Formula  Symmetry  Case  Theory  Remark  Total magnetic moment per atom [μB/atom]
NiGa2S4  I-4  -  r2SCAN meta-GGA  -  0.3
CoPdCaP$_2$  F222  -  BEEF-vdW  -  0.3
PtCo$_2$Ni  P4/mmm  -  r2SCAN+rVV10  -  1.3
Mn2CdHgS3Se  Pm  on the lattice of Zn2CdHgS3Se  DFT (PBEsol)  -  1.2
Fe7Al2  P-3m1  at 3 GPa  PBEsol+SOC  -  1.7
Fe2PtPd  P4/mmm  +2.4% biaxial strain in the (001) plane  HLE17  -  1.7
Co2Ge  Fm-3m  -  DFT-LDA  doubtful  0.3
NaNiO2  P21/c  +4.5% shear strain between [100] and [010]  DFT-LDA  -  0.2
CoRh2Pd  I-4m2  -  r2SCAN meta-GGA  -  1.2
GaRuSr$_2$O$_6$  Fm$\bar{3}$m  -  SCAN+rVV10  not the ground state  0.3
Mg4Mn4Si3Ge  I4mm  +1% uniaxial strain along [110]  DFT (PBEsol)  not the ground state  0.6
PdNiMnSe$_6$  P312  -  rev-vdW-DF2  not the ground state  0.3